Calculated properties

Crystal; Space group; Case; Functional; Remark; Result
TlSe-type In₀.₅Ga₀.₅Se; I4/mcm; -; HSE06 hybrid DFT; -; mean density of states in a window of roughly ±0.2 eV centred on E_F 0.074 states/eV per atom
Cu₂GaGeLa (100) surface; P4/nmm; 6.3 Å film; GGA-PBEsol; -; WF 3.72 eV
HfMgNi₄; F-43m; neutral V_Hf center, 24-atom cell; r2SCAN meta-GGA; -; "mean outward NN displacement Δr around the defect -0.034 angstrom; largest atomic shift in the host crystal 0.414 angstrom"
MoS₈TaW₂; Cm; neutral V_S center (site 4 of 8), 24-atom cell; mBEEF; -; mean density of states in a window of roughly ±0.4 eV centred on E_F 0.186 states/eV per atom
AsIn₄NP₂; Amm2; neutral V_As center, 32-atom cell; PBEsol+D3(BJ); -; calculated E_LUMO − E_HOMO 0.000 eV
BiCaIn₂; P4/mmm; neutral V_In center, 32-atom cell; r2SCAN meta-GGA; -; "mean outward NN displacement Δr around the defect -0.035 angstrom; largest atomic shift in the host crystal 0.130 angstrom"
Hf₂IrMn; Fm-3m; -; DFT-LDA; -; mean density of states in a window of roughly ±0.4 eV centred on E_F 0.404 states/eV per atom
V2CrB6; P6/mmm; (10-10) surface, 17.8 Å film; rMS-RPBEl; doubtful; "mean density of states in a window of roughly ±0.2 eV centred on E_F 0.383 states/eV per atom; spin polarization near the Fermi level -4.26 %; maximum spin magnetic moment on a single atom 1.570 μB"
HgSe₃Zn₂; Cc; -; PET-OMat-S (machine-learned potential); without LO-TO splitting; maximum zone-center phonon frequency (no LO-TO splitting) 206 1/cm
AsFrLi₂ (010) surface; Pmmn; 7.0 Å film; BLYP; -; surface energy σ 0.20 J/m2
Co₂Fe₂Mn₃ (11-20) surface; R-3m; 6.1 Å film; GGA-PBEsol; doubtful; WF 4.29 eV
C₅Ta₄W; -; (100)-cut slab, about 14 Å thick ({211} on the underlying cubic axes), with Nb for the outermost Ta; GGA-PBEsol; -; WF 4.05 eV
ClF₃PdRb₂; Amm2; -; HSE06 hybrid DFT; -; calculated lowest direct bandgap 3.799 eV
Mo₈Ru (110) surface; I4/mmm; 19.8 Å film; r2SCAN meta-GGA; -; WF 4.78 eV
Au₃Ca₂Sr; P4/mmm; -; r2SCAN+SOC; -; mean density of states in a window of roughly ±0.2 eV centred on E_F 0.612 states/eV per atom
Y3Se2; R-3m; neutral Y vacancy (3-fold site), 35-atom cell; rMS-RPBEl; -; mean density of states in a window of roughly ±0.4 eV centred on E_F 0.706 states/eV per atom